Simulation summary

r2SCAN gives rhombohedral Hf₂TaNbC₄ (R-3m) a D(E) averaged from about 0.4 eV below to about 0.4 eV above EF of 0.279 states/eV per atom.

BEEF-vdW gives the (010) surface of monoclinic Zr₂Ta₃Ge₄ (P2₁/c) (3.5 Å film) a D(E) averaged from about 0.2 eV below to about 0.2 eV above EF of 0.940 states/eV per atom.

PET-OMat-S (machine-learned potential) predicts that the point defect Sc_In in NaCl-type indium monophosphide (1 in 16) has a substitutional energy of -2.3 eV.

r2SCAN predicts that the (100) surface of tetragonal ZrV₂B₂ (I4/mmm) (5.1 Å film) (remark: doubtful) has a work function Φ of 3.9 eV.

r2SCAN gives orthorhombic Pb₂Cd₆Se₄TeS₃ (Fmm2) (remark: doubtful: the cell and its end members may not have kept one structure) a ΔE_mix vs. Pmm2 PbCd₃Se₂Te₂ and Pmm2 PbCd₃Se₂S₂ of 2.049 meV/atom.

r2SCAN gives orthorhombic CaZn₂AlSn (F222) an average volume per atom of 21 Å³/atom.

vdW-DF gives tetragonal CaCoSb₂ (P4/nmm) a total magnetic moment per atom of 0.2 μ_B/atom.

LDA predicts that the (100) surface of monoclinic Ca₃Cu₂Al₇ (C2/m) (13.5 Å film) (remark: doubtful: it includes the strain energy of another functional's geometry) has a surface energy σ of 1.2 J m-2.